Calculated properties

formula, case, functional, mean length of its Ga-O bonds to the surface before the kick [Å], Bader partial charge on the recoil gallium atom before it is kicked [e], mean partial charge from Bader analysis on the oxygen attached to it before momentum transfer [e]
restructured bare β-Ga2O3(010) surface, "recoil ejection of Ga from the surface, kick 50° from the outward normal at a random open azimuth to the Ga atom, which has 4 Ga-O bonds to the surface and lies 0.29 Å below the highest atom, 1.37 nm² cell at 0 K", r2SCAN, 1.88, 1.83, -1.23